First-principles data

formula  case  method  remark  mean bond length in cation layer 1 (counted from the surface, mean of both faces) [Å]  mean bond length in cation layer 2 (counted from the surface, mean of both faces) [Å]  mean bond length in cation layer 3 (counted from the surface, mean of both faces) [Å]
freestanding ZrO₂ membrane with (010) faces and 6 cation layers, derived from the monoclinic P21/c polymorph  relaxed in-plane lattice parameters, as-cut surface areas, clean surfaces  r2SCAN+rVV10  not checked against measurements  2.082  2.137  2.131